Simulation summary

1. ordered In0.5Ga2.5PBi2 (P3m1, No. 156): GGA-PBEsol density of states within about 0.4 eV of the Fermi level 0.197 states/eV per atom
2. Sc2HfNiCu2Al3 (Ima2, No. 46): vdW-DF3-opt2 density of states within about 0.4 eV of the Fermi level 0.524 states/eV per atom
3. Pb8Te3SeH8 (C2/m, No. 12): r2SCAN meta-GGA density of states within about 0.4 eV of the Fermi level 0.139 states/eV per atom
4. Pb7SiC4 (P3m1), at 2 GPa: MS-PBEl density of states within about 0.4 eV of the Fermi level 0.306 states/eV per atom
5. Pt3ZrTeSe7 (P3m1, No. 156), -3% [11-20] uniaxial strain: rev-vdW-DF2 density of states within about 0.4 eV of the Fermi level 0.311 states/eV per atom, energy relative to the unstrained cell 6.938 meV/atom, uniaxial stress, positive in tension -3.239 GPa
6. V5Ni (P6_3/mmc, No. 194): OFR2 density of states within about 0.4 eV of the Fermi level 1.158 states/eV per atom
7. U2CoS5 (C2/c), +4.5% biaxial strain in the (001) plane, other dimensions held: GGA-PBEsol density of states within about 0.4 eV of the Fermi level 1.475 states/eV per atom, spin polarisation near the Fermi level 75.94 %, largest spin moment on one atom 1.655 μB, energy relative to the unstrained cell 32.27 meV/atom, mean in-plane stress, positive in tension 6.027 GPa
8. Ta2TiWCo8 (P-4m2, No. 115), pressure: 2 GPa: r2SCAN meta-GGA density of states within about 0.4 eV of the Fermi level 1.059 states/eV per atom, spin polarisation near the Fermi level -12.61 %, largest spin moment on one atom 1.525 μB
9. ordered NbCo2Al0.5Ga0.5 (P4/mmm, No. 123), P4/mmm ordered phase, 67% dissimilar pairs: GGA-PBEsol density of states within about 0.4 eV of the Fermi level 0.908 states/eV per atom, spin polarisation near the Fermi level 4.08 %, largest spin moment on one atom 0.699 μB, energy relative to the P4/mmm order with 100% unlike pairs 137.0 meV/atom
10. Fe2Co2Cu5Au3 (Cm, No. 8): GGA-PBEsol density of states within about 0.4 eV of the Fermi level 0.643 states/eV per atom, spin polarisation near the Fermi level -51.10 %, largest spin moment on one atom 2.777 μB
11. TaWV2Se8 (Imm2, No. 44), without spin polarization: r2SCAN+D3(BJ) density of states within about 0.4 eV of the Fermi level 0.611 states/eV per atom, energy relative to the ferromagnetic start 190.4 meV per V atom
12. Mn2Cu9Sb (P4/mmm, No. 123), pressure: 3 GPa: GGA-PBEsol density of states within about 0.4 eV of the Fermi level 0.537 states/eV per atom, spin polarisation near the Fermi level -45.25 %, largest spin moment on one atom 3.611 μB